- TaS2, two-dimensional crystal, two layers, parallel, S over S: PBEsol density of states within about 0.2 eV of the Fermi energy 0.746 states/eV per atom
- ZrSeTe, two-dimensional crystal, two layers, parallel, Se over Te: LDA density of states within about 0.2 eV of the Fermi energy 0.261 states/eV per atom